Computed values

rutile MgF2 (P42/mnm), uniaxial strain ε = -0.8% along [110]
functional: PET-OMAD-S (machine-learned potential)
strain-induced change in total energy: 0.409 meV per atom
uniaxial stress σ (positive in tension): -1.517 GPa

WC-type MoP, biaxially strained by +2.4% in the (0001) plane
functional: PET-MAD-S 1.6 (machine-learned potential)
strain-induced change in total energy: 17.67 meV per atom
mean in-plane stress (negative in compression): 8.064 GPa

TaMo (R-3m), biaxially strained by +1.5% in the (0001) plane
functional: rev-vdW-DF2
remark: doubtful
strain-induced change in total energy: 7.458 meV per atom

L10 NiFe (P4/mmm), biaxially strained by +1% in the (001) plane
functional: EAM (force field)
strain-induced change in total energy: 0.987 meV per atom
mean in-plane stress (negative in compression): 1.455 GPa

Bi2S3 (R-3m), biaxially strained by -0.75% in the (0001) plane
functional: rev-vdW-DF2
strain-induced change in total energy: 0.945 meV per atom
mean in-plane stress (negative in compression): -0.735 GPa

HfSn2GeO8 (Pmmm), (100) biaxial strain, ε_∥ = +1.6%, ε_⊥ = 0
functional: MACE-MPA-0 (machine-learned potential)
strain-induced change in total energy: 7.057 meV per atom
mean in-plane stress (negative in compression): 5.643 GPa

novgorodovaite (CaCH2O3Cl), biaxially strained by -1% in the (001) plane
functional: SevenNet-l3i5 (machine-learned potential)
strain-induced change in total energy: 1.006 meV per atom
mean in-plane stress (negative in compression): -1.297 GPa

ZnSnN2 (R3m), biaxially strained by +1.5% in the (11-20) plane
functional: PBE+D3(BJ)
strain-induced change in total energy: 4.712 meV per atom
mean in-plane stress (negative in compression): 3.561 GPa

La4ZnAs4O (P-43m), +3% biaxial strain in the (001) plane, other dimensions held
functional: SevenNet-l3i5+D3(BJ) (machine-learned potential)
strain-induced change in total energy: 21.75 meV per atom
mean in-plane stress (negative in compression): 4.300 GPa

Bi2Se (P-3m1), biaxially strained by -2.4% in the (10-10) plane
functional: SevenNet-l3i5 (machine-learned potential)
strain-induced change in total energy: 5.645 meV per atom
mean in-plane stress (negative in compression): -1.167 GPa

TaNb (P4/nmm), biaxially strained by -2% in the (001) plane
functional: PET-OMAD-S (machine-learned potential)
strain-induced change in total energy: 6.470 meV per atom
mean in-plane stress (negative in compression): -3.271 GPa

YGaAl2O6 (R32), +3% biaxial strain in the (0001) plane, other dimensions held
functional: SevenNet-l3i5 (machine-learned potential)
strain-induced change in total energy: 26.12 meV per atom
mean in-plane stress (negative in compression): 12.21 GPa